Li2GeI4 [Imma] | r²SCAN | mass density 4.24 g/cm3 | energy relative to competing phases 24 meV/atom | cohesive energy per atom 2.63 eV per atom
K2Si2O5 [Cc] | r²SCAN | mass density 2.58 g/cm3 | energy relative to competing phases -17 meV/atom | cohesive energy per atom 5.54 eV per atom; vs lab value: K2Si2O5 (orthorhombic): density = 2.46 g/cm³
CdHg2Se [P4/mmm] | r2SCAN+rVV10 | mass density 9.89 g/cm3 | energy relative to competing phases 212 meV/atom | cohesive energy per atom 1.53 eV per atom | Fermi-level density of states 0.18 per eV per atom
SnHgAg2Se4 [I-42m] | r2SCAN+rVV10 | mass density 6.38 g/cm3 | energy relative to competing phases 16 meV/atom | cohesive energy per atom 2.93 eV per atom; vs lab value: SnHgAg2Se4 (orthorhombic, Pmn21): density = 6.523 g/cm³ (calculated from X-ray data)
CsBa2Br4Cl [I4/mcm] | r2SCAN+rVV10 | mass density 4.47 g/cm3 | energy relative to competing phases 44 meV/atom | cohesive energy per atom 4.05 eV per atom
defect chalcopyrite zinc gallium sulfide [I-4] | r2SCAN+rVV10 | mass density 3.84 g/cm3 | energy relative to competing phases -32 meV/atom | cohesive energy per atom 3.76 eV per atom; vs lab value: density = 3.8 g/cm³ (defect chalcopyrite, structure assignment uncertain)
Sb2TeI [R-3m] | r2SCAN+rVV10 | mass density 5.88 g/cm3 | energy relative to competing phases 17 meV/atom | cohesive energy per atom 2.57 eV per atom | Fermi-level density of states 0.01 per eV per atom
CaHfSiO5 [C2/c] | r²SCAN | mass density 5.35 g/cm3 | energy relative to competing phases 7 meV/atom | cohesive energy per atom 6.88 eV per atom
Li4Zn2C3N4 [I-4m2] | r²SCAN | mass density 2.72 g/cm3 | energy relative to competing phases 203 meV/atom | cohesive energy per atom 4.33 eV per atom
Ru3La4 [I-43d] | r²SCAN | mass density 8.19 g/cm3 | energy relative to competing phases 153 meV/atom | cohesive energy per atom 5.07 eV per atom | Fermi-level density of states 0.23 per eV per atom
Ga2PtCa [Cmcm] | r²SCAN | mass density 8.17 g/cm3 | energy relative to competing phases -9 meV/atom | cohesive energy per atom 4.21 eV per atom | Fermi-level density of states 0.42 per eV per atom
Be2LiP2 [P-3m1] | r²SCAN | mass density 2.07 g/cm3 | energy relative to competing phases 109 meV/atom | cohesive energy per atom 3.62 eV per atom | Fermi-level density of states 0.28 per eV per atom
BaTaNbO6 [P4mm] | r²SCAN | mass density 6.51 g/cm3 | energy relative to competing phases 55 meV/atom | cohesive energy per atom 6.87 eV per atom
La3SnB [Pm-3m] | r2SCAN+rVV10 | mass density 6.09 g/cm3 | energy relative to competing phases 170 meV/atom | cohesive energy per atom 4.94 eV per atom | Fermi-level density of states 0.35 per eV per atom
TaHfCuS5 [Cmc2_1] | r2SCAN+rVV10 | mass density 5.72 g/cm3 | energy relative to competing phases 51 meV/atom | cohesive energy per atom 5.52 eV per atom
β-cuprous azide | r²SCAN | mass density 3.61 g/cm3 | energy relative to competing phases 556 meV/atom | cohesive energy per atom 4.02 eV per atom; vs lab value: CuN3 (I41/a): density = 3.26 g/cm³
Al2Rh3Mg2 [R-3m] | r²SCAN | mass density 6.19 g/cm3 | energy relative to competing phases 166 meV/atom | cohesive energy per atom 4.56 eV per atom | Fermi-level density of states 0.37 per eV per atom
Pd3KSi2 [Imma] | r²SCAN | mass density 6.54 g/cm3 | cohesive energy per atom 4.32 eV per atom | Fermi-level density of states 0.176 per eV per atom
Al3GaNi3Si2 [I-4m2] | PBE | mass density 4.88 g/cm3 | energy relative to competing phases -7 meV/atom | cohesive energy per atom 4.50 eV per atom | Fermi-level density of states 0.38 per eV per atom
Rh3Pb2Se2 [R-3m] | r²SCAN | mass density 10.42 g/cm3 | energy relative to competing phases -2 meV/atom | cohesive energy per atom 4.25 eV per atom | Fermi-level density of states 0.41 per eV per atom; vs lab value: density = 10.63 g/cm³ (directly measured, not X-ray)
palladium(IV) oxide (PdO2) [P4_2/mnm] | r²SCAN | mass density 7.16 g/cm3 | energy relative to competing phases 47 meV/atom | cohesive energy per atom 3.66 eV per atom | Fermi-level density of states 0.64 per eV per atom; vs lab value: density = 7.44 g/cm³ (rutile, powder, pycnometric)
Ti2O3(C4O4) [Cmmm] | r2SCAN+rVV10 | mass density 2.64 g/cm3 | energy relative to competing phases 253 meV/atom | cohesive energy per atom 6.45 eV per atom
AsTeI [Pnma] | r2SCAN+D4 | mass density 5.65 g/cm3
mercury(I) molybdate (Hg2MoO4) [I222] | r2SCAN+D4 | mass density 7.36 g/cm3 | energy relative to competing phases 70 meV/atom
M-fergusonite lutetium orthoniobate | r2SCAN+rVV10 | mass density 7.83 g/cm3 | energy relative to competing phases -111 meV/atom | cohesive energy per atom 7.28 eV per atom
dipotassium peroxide (K2O2) [Cmce] | r²SCAN | mass density 2.44 g/cm3 | energy relative to competing phases -91 meV/atom | cohesive energy per atom 3.03 eV per atom; vs lab value: density = 2.4 g/cm³
ScCuSrS3 [Cmcm] | r²SCAN | mass density 4.03 g/cm3 | energy relative to competing phases -46 meV/atom | cohesive energy per atom 4.96 eV per atom
IrZrH6 [F-43m] | r²SCAN | mass density 6.90 g/cm3 | cohesive energy per atom 3.64 eV per atom | Fermi-level density of states 0.368 per eV per atom
Ag2AlIO6 [Fm-3m] | r²SCAN | mass density 7.08 g/cm3 | energy relative to competing phases 199 meV/atom | cohesive energy per atom 3.60 eV per atom
barium magnesium carbonate (BaMg(CO3)2) [R-3] | r²SCAN | mass density 3.84 g/cm3 | energy relative to competing phases 2 meV/atom | cohesive energy per atom 5.93 eV per atom; vs lab value: BaMg(CO3)2 (norsethite, R32): density = 3.84 g/cm³ (calculated from lattice constants, X-ray density)
Ga5Pt3Si [P3m1] | r²SCAN | mass density 10.37 g/cm3 | energy relative to competing phases 7 meV/atom | cohesive energy per atom 4.59 eV per atom | Fermi-level density of states 0.34 per eV per atom
Na2Li3Hg2Bi5 [I4mm] | r2SCAN+rVV10 | mass density 8.33 g/cm3 | energy relative to competing phases 21 meV/atom | cohesive energy per atom 2.10 eV per atom | Fermi-level density of states 0.26 per eV per atom